[DD-RSH-CAM] NaLiIn2Se4 (I-4): calculated smallest direct gap = 3.096 eV
[DFT-PBEsol] ordered Zn0.5Mg0.5 (R-3m): calculated band gap = 0.00 eV [experiment: Zn0.5Mg0.5 (oP4 (AuCd type), Pmma): band gap = 0 eV (a metal, no gap)]
[PET-OMat-S (machine-learned potential)] TaPd2Zn (Fmmm): volume = 15.4 Å³ per atom
[DFT-PBEsol] InScO3 (P6_3/mmc) (remark: without LO-TO splitting): top optical phonon = 634 cm⁻¹
[optB88-vdW] Cd2Sn2As3Sb (C2): energy of formation = -0.07 eV per atom
[TM] Al4AsS3 (I4/mmm): density of states within about 0.2 eV of the Fermi level = 0.329 states/eV per atom
[DFT (LDA)] Ag2GeTe2S (Cmc2_1) (remark: without LO-TO splitting): top optical phonon = 312 cm⁻¹
[HISS] Ca2N2H (C2/c), in the Ba2N2H lattice (remark: doubtful: the k-mesh, or the interpolation on it, may be too coarse): density of states within about 0.2 eV of the Fermi level = 0.181 states/eV per atom
[DFT-r2SCAN] LuPdAs (Pnma): volume = 18.3 Å³ per atom
[optB86b-vdW] Hf4RhZn (P4/mmm), +2% (001) biaxial strain: calculated band gap = 0.00 eV
[DFT (LDA)] stannite-type Zn2CuInS4: volume = 19.3 Å³ per atom
[DFT-PBEsol] In2S3 (R-3c), +0.5% (10-10) biaxial strain: energy relative to the unstrained cell = 0.373 meV/atom, mean in-plane stress, positive in tension = 0.544 GPa
[DFT-HSE06] Ta4CN (C2/m): energy of formation = -0.87 eV per atom
[DFT-r2SCAN] CdCN2 (R-3m), +1.5% biaxial strain in the (11-20) plane (remark: without LO-TO splitting): top optical phonon = 2060 cm⁻¹
[rVV10] SnSeTe (P-3m1), +3% (0001) biaxial strain (remark: without LO-TO splitting): top optical phonon = 138 cm⁻¹
[DFT-PBEsol] Hg3ZnTe4 (Amm2): volume = 32.8 Å³ per atom
[DFT-r2SCAN] YScIrNi (F-43m): electron-phonon coupling constant λ = 0.211, electrons' mean free path at 300 K = 13.25 nm
[rVV10] KrCl2 (P4_2/mnm): volume = 40.7 Å³ per atom
[DD-RSH-CAM+SOC] Ag2VPO6 (C2/m), at 8 GPa: calculated smallest direct gap = 4.442 eV
[DFT-HSE06] AgHfNbO5 (C2/c), in the AgHfVO5 lattice: calculated band gap = 3.71 eV
[DFT-r2SCAN] Fr2RbBiH3F3 (Fmm2): volume = 23.8 Å³ per atom
[DFT (LDA)] MgO2 (Pa-3): volume = 9.1 Å³ per atom
[optB86b-vdW] ordered In0.75Ga0.25Se (Cmcm): calculated band gap = 0.50 eV
[DFT-r2SCAN] VWP2 (Pmc2_1): lattice constant a = 3.236 Å, lattice constant b = 6.159 Å, lattice constant c = 5.594 Å, density = 8.837 g/cm³, mean distance to the nearest neighbour = 2.384 Å